DFT results

[r²SCAN] (10-14) Ru GB with S solute occupying the substitutional site with more free volume: grain boundary segregation energy per defect = -1.51 eV, specific grain-boundary energy = 0.96 J/m², GB expansion eGB = 0.854 angstrom